{"formula": "gas-phase dissociative electron attachment e⁻ + AlMe3(NMe3) → AlMe2(NMe3)⁻ + CH3", "xc": "B2GP-PLYP-D3(BJ)//ωB97X-D3(BJ)", "remark": "not checked against measurements", "thermochemical reaction threshold ΔE(0 K) [eV]": 3.59}
{"formula": "the gas-phase dissociative ionization e⁻ + SnH(NH2)3 → SnH(NH2)2 + NH2⁺ + 2 e⁻", "xc": "ωB97M-V//ωB97X-D3(BJ)", "remark": "not checked against measurements", "thermochemical reaction threshold ΔE(0 K) [eV]": 14.27}
{"formula": "the gas-phase dissociative ionization e⁻ + MoF5 → MoF4 + F⁺ + 2 e⁻", "xc": "ωB97M-V//ωB97X-D3(BJ)", "remark": "not checked against measurements", "thermochemical reaction threshold ΔE(0 K) [eV]": 21.38}
{"formula": "gas-phase dissociative ionization e⁻ + GeH2Et2 → GeH2Et + C2H5⁺ + 2 e⁻", "xc": "CCSD(T)//ωB97X-D3(BJ)", "remark": "not checked against measurements", "thermochemical reaction threshold ΔE(0 K) [eV]": 11.33}
{"formula": "the gas-phase ion-pair formation e⁻ + TiF2 → TiF⁺ + F⁻ + e⁻", "xc": "B2GP-PLYP-D3(BJ)//ωB97X-D3(BJ)", "remark": "not checked against measurements", "thermochemical reaction threshold ΔE(0 K) [eV]": 9.99}
{"formula": "dissociative electron ionisation of isolated GeH2(OH2) (products: GeH2, H2O⁺, 2 e⁻)", "xc": "CCSD(T)//ωB97X-D3(BJ)", "remark": "not checked against measurements", "thermochemical reaction threshold ΔE(0 K) [eV]": 12.99}
{"formula": "H⁻ production by DEA to gas-phase (CH2SiH3)2 with SiH3CHCH2SiH3 as the neutral fragment", "case": "parent molecule: 1,4-disilabutane", "xc": "ωB97M-V//ωB97X-D3(BJ)", "remark": "not checked against measurements", "thermochemical reaction threshold ΔE(0 K) [eV]": 3.25}
{"formula": "the gas-phase dissociative ionization e⁻ + MeNHNH2 → NHMe⁺ (rearranged) + NH2 + 2 e⁻", "case": "parent molecule: methylhydrazine", "xc": "CCSD(T)//ωB97X-D3(BJ)", "thermochemical reaction threshold ΔE(0 K) [eV]": 8.61}
{"formula": "gas-phase dissociative ionization e⁻ + Ru(acac)2(CO) → Ru(acac)2⁺ + CO + 2 e⁻", "case": "acac: acetylacetonato", "xc": "ωB97M-V//ωB97X-D3(BJ)", "remark": "not checked against measurements", "thermochemical reaction threshold ΔE(0 K) [eV]": 8.08}
{"formula": "gas-phase dissociative ionization e⁻ + BH3(thf) → BH2(thf) + H⁺ + 2 e⁻", "case": "thf: tetrahydrofuran", "xc": "PBE0-D3(BJ)//ωB97X-D3(BJ)", "remark": "not checked against measurements", "thermochemical reaction threshold ΔE(0 K) [eV]": 17.77}
{"formula": "gas-phase dissociative electron attachment e⁻ + InMe(AsH3) → In(AsH3) + CH3⁻", "xc": "r²SCAN-D4//ωB97X-D3(BJ)", "remark": "not checked against measurements", "thermochemical reaction threshold ΔE(0 K) [eV]": 2.17}
{"formula": "gas-phase dissociative ionization e⁻ + Mg(NMe2)(OH) → Mg(OH) + NMe2⁺ + 2 e⁻", "xc": "CCSD(T)//ωB97X-D3(BJ)", "remark": "not checked against measurements; a ground state's spin is unsure; the ion is taken intact, though it has a lower isomer", "thermochemical reaction threshold ΔE(0 K) [eV]": 11.88}
{"formula": "e + Zr(SH)2 → SH + Zr(SH)+ + 2e (dissociative ionization, gas phase)", "xc": "CCSD(T)//ωB97X-D3(BJ)", "remark": "not checked against measurements; a ground state's spin is unsure", "thermochemical reaction threshold ΔE(0 K) [eV]": 10.51}
{"formula": "gas-phase dissociative ionization e⁻ + InMe3 → InMe2⁺ + CH3 + 2 e⁻", "xc": "PBE0-D3(BJ)//ωB97X-D3(BJ)", "remark": "not checked against measurements", "thermochemical reaction threshold ΔE(0 K) [eV]": 8.41}
{"formula": "the gas-phase ion-pair formation e⁻ + Hf(vinyl)(OMe)3 → Hf(OMe)3⁺ + C2H3⁻ + e⁻", "xc": "B2GP-PLYP-D3(BJ)//ωB97X-D3(BJ)", "remark": "not checked against measurements", "thermochemical reaction threshold ΔE(0 K) [eV]": 9.07}
{"formula": "the gas-phase dissociative electron attachment e⁻ + SiF2(OEt) → SiF2⁻ + OEt", "xc": "CCSD(T)//ωB97X-D3(BJ)", "remark": "not checked against measurements; a structure keeps a stray imaginary mode", "thermochemical reaction threshold ΔE(0 K) [eV]": 2.63}
{"formula": "gas-phase dissociative ionization e⁻ + Ru(cod)(CO)2 → Ru(cod)(CO)⁺ + CO + 2 e⁻", "case": "cod: 1,5-cyclooctadiene", "xc": "ωB97M-V//ωB97X-D3(BJ)", "remark": "not checked against measurements; far from the other functionals", "thermochemical reaction threshold ΔE(0 K) [eV]": 7.78}
{"formula": "gas-phase dissociative ionization e⁻ + SnCl2(NCMe) → SnCl(NCMe)⁺ + Cl + 2 e⁻", "case": "NCMe: acetonitrile", "xc": "CCSD(T)//ωB97X-D3(BJ)", "remark": "not checked against measurements", "thermochemical reaction threshold ΔE(0 K) [eV]": 9.96}
{"formula": "Cl⁻ formation via the gas-phase ion-pair process CuCl + e → Cl⁻ + Cu⁺ + e", "xc": "r²SCAN-D4//ωB97X-D3(BJ)", "remark": "not checked against measurements", "thermochemical reaction threshold ΔE(0 K) [eV]": 8.47}
{"formula": "gas-phase dissociative electron attachment e⁻ + TiCp(OH) → Ti(OH) + Cp⁻", "xc": "r²SCAN-D4//ωB97X-D3(BJ)", "remark": "not checked against measurements; a ground state's spin is unsure", "thermochemical reaction threshold ΔE(0 K) [eV]": 2.70}
{"formula": "gas-phase dissociative ionization e⁻ + n-C3F7I → CF2ICF2⁺ + CF3 + 2 e⁻", "case": "parent molecule: heptafluoro-1-iodopropane", "xc": "PBE0-D3(BJ)//ωB97X-D3(BJ)", "thermochemical reaction threshold ΔE(0 K) [eV]": 12.02}
{"formula": "gas-phase dissociative ionization e⁻ + RuCpMe(CO)2 → RuCpMe(CO) + CO⁺ + 2 e⁻", "xc": "ωB97M-V//ωB97X-D3(BJ)", "remark": "not checked against measurements", "thermochemical reaction threshold ΔE(0 K) [eV]": 16.17}
{"formula": "gas-phase ion-pair formation e⁻ + SiF3(dmp) → SiF2(dmp)⁺ + F⁻ + e⁻", "case": "dmp: 3-dimethylaminopropyl", "xc": "ωB97M-V//ωB97X-D3(BJ)", "remark": "not checked against measurements", "thermochemical reaction threshold ΔE(0 K) [eV]": 7.91}
{"formula": "gas-phase dissociative electron attachment e⁻ + SnH2(PMe3) → SnH(PMe3)⁻ + H", "xc": "CCSD(T)//ωB97X-D3(BJ)", "remark": "not checked against measurements; a ground state's spin is unsure", "thermochemical reaction threshold ΔE(0 K) [eV]": 2.19}